## reaction RuH2(PF3)4* → RuH2(PF3)3* + PF3* on Al-terminated RuAl(100) precovered with 1.9 CH3CH(CH2)CH3 per nm², 1.61 nm² surface supercell
rev-vdW-DF2 results
remark: this method missed its lab check on clean surfaces' barriers; an adsorbed state may be short-lived; further bonds break past the saddle
activation barrier from the adsorbed reactant: 0.58 eV